DFT results

When KTlCl2 in Fm-3m is calculated with r²SCAN, of the electrons alone, at long wavelengths, the birefringence is 0.000 and the refractive index is 1.903. Measurements on GaS (P63/mmc) find a refractive index of 2.715 (at 633 nm). We ran r²SCAN, of the electrons alone, at long wavelengths on hexagonal GaS and found that its birefringence is 0.325 and its refractive index is 2.420. When Rb2PtI4 in P4/mmm is calculated with r²SCAN, of the electrons alone, at long wavelengths, the birefringence is 0.251 and the refractive index is 1.820. Measurements on SrF2 (Fm-3m) find a refractive index of 1.438 (at 538 nm). When strontiofluorite (SrF2) is calculated with HSE06, of the electrons alone, at long wavelengths, the birefringence is 0.000 and the refractive index is 1.446. When ZrNI in Cc is calculated with r²SCAN, of the electrons alone, at long wavelengths, the birefringence is 0.423 and the refractive index is 2.409. We ran r²SCAN, of the electrons alone, at long wavelengths on Na3Sn2Cl7 in P1 and found that its birefringence is 0.161 and its refractive index is 1.776. We ran r²SCAN, of the electrons alone, at long wavelengths on Cs2AgLaCl6 in Fm-3m and found that its birefringence is 0.000 and its refractive index is 1.730. We ran r²SCAN, of the electrons alone, at long wavelengths on K8Li5Be7AlF30 in Pmm2 and found that its birefringence is 0.001 and its refractive index is 1.301. We ran r²SCAN, of the electrons alone, at long wavelengths on RbGe3As3 in Pnma and found that its birefringence is 0.899 and its refractive index is 3.181. When NaPO3 (amorphous) is measured, the refractive index is 1.48 (at 546.1 nm). When NaPO3 in P21 is calculated with r²SCAN, of the electrons alone, at long wavelengths, the birefringence is 0.032 and the refractive index is 1.521. We ran r²SCAN, of the electrons alone, at long wavelengths on glaserite-type K3Na(SeO4)2 and found that its birefringence is 0.022 and its refractive index is 1.570. When Ca2BN2(N3) in C2/m is calculated with HSE06, of the electrons alone, at long wavelengths, the birefringence is 0.419 and the refractive index is 1.758. When TlPbCl3 in Cmcm is calculated with r²SCAN, of the electrons alone, at long wavelengths, the birefringence is 0.100 and the refractive index is 2.061. When NbOI2 in C2 is calculated with r²SCAN, of the electrons alone, the birefringence is 0.627 and the refractive index is 2.618. When LuTiNbO6 in P3 is calculated with HSE06, of the electrons alone, at long wavelengths, the birefringence is 0.274 and the refractive index is 2.104. When NaUVO6 in Cmcm is calculated with r²SCAN, of the electrons alone, at long wavelengths, the birefringence is 0.556 and the refractive index is 1.990. We ran r²SCAN, of the electrons alone on RbNaZnTe2 in C2/c and found that its birefringence is 0.170 and its refractive index is 2.180. In the lab, PbI2 (P-3m1) shows a refractive index of 2.7. When 2H-PbI2 is calculated with r²SCAN, of the electrons alone, the birefringence is 0.316 and the refractive index is 2.379. We ran r²SCAN, of the electrons alone, at long wavelengths on BiSbTe3 in R3m and found that its birefringence is 1.248 and its refractive index is 5.449. When RbAl3Te5 in Cm is calculated with r²SCAN, of the electrons alone, the birefringence is 0.141 and the refractive index is 2.448. In the lab, NaBiMo2O8 (scheelite type, I41/a) shows a refractive index of 2.326 (single crystal, at 589.2 nm, in the basal plane). When scheelite-type NaBiMo2O8 in I-4 is calculated with r²SCAN, of the electrons alone, at long wavelengths, the birefringence is 0.082 and the refractive index is 2.200. We ran r²SCAN, of the electrons alone, at long wavelengths on Li2PtSe3 in C2/m and found that its birefringence is 0.569 and its refractive index is 3.290. We ran r²SCAN, of the electrons alone, at long wavelengths on Cs2Bi2ZnS5 in Pnma and found that its birefringence is 0.575 and its refractive index is 2.487. We ran r²SCAN, of the electrons alone, at long wavelengths on LiSbTe2 in R-3m and found that its birefringence is 1.027 and its refractive index is 4.150. When LiSbS2 in Cmc21 is calculated with r²SCAN, of the electrons alone, at long wavelengths, the birefringence is 0.720 and the refractive index is 2.870. We ran HSE06, of the electrons alone, at long wavelengths on RbBiNb2O7 in Pmc21 and found that its birefringence is 0.184 and its refractive index is 2.021. In the lab, V2O5 (Pmmn) shows a refractive index of 2.42. We ran r²SCAN, of the electrons alone, at long wavelengths on β-V2O5 in P21/m and found that its birefringence is 0.634 and its refractive index is 2.472. We ran r²SCAN, of the electrons alone, at long wavelengths on Tl3NbTe4 in I-43m and found that its birefringence is 0.000 and its refractive index is 3.127. When LiBi2InTe4 in R-3m is calculated with r²SCAN, of the electrons alone, at long wavelengths, the birefringence is 0.977 and the refractive index is 5.177. When AlC2O3 in C2/m is calculated with r²SCAN, of the electrons alone, the birefringence is 0.386 and the refractive index is 1.742. We ran r²SCAN, of the electrons alone, at long wavelengths on tetradymite (Bi2Te2S) in R-3m and found that its birefringence is 0.953 and its refractive index is 4.219. When TlLaBrCl3 in Pmc21 is calculated with r²SCAN, of the electrons alone, the birefringence is 0.013 and the refractive index is 2.038.